Simulation summary

YPt6B2 (space group P6/mmm) | r²SCAN | ħω_p (intraband, unscreened): 5.44 eV | minimum unscreened ħω_p over polarizations: 5.27 eV | total solar absorptance of an opaque surface: 40 % | VLT (10 nm film): 21 % | width of the hyperbolic frequency range: 0.00 eV | mean ε2 over 800–2500 nm (interband only, no Drude term): 22
Cu₅Zn₄Al (space group P4/mmm, no. 123) | r²SCAN | ħω_p (intraband, unscreened): 8.37 eV | minimum unscreened ħω_p over polarizations: 8.04 eV | energy of the lowest plasmon mode: 14.04 eV | localized surface plasmon resonance quality factor −ε_1/ε_2 at 633 nm: 1.4 | total solar absorptance of an opaque surface: 23 % | VLT (10 nm film): 37 %